First-principles data

At the r2SCAN level, MgCd3Zn2Te6 (#8) shows a volume of 33 Å³/atom.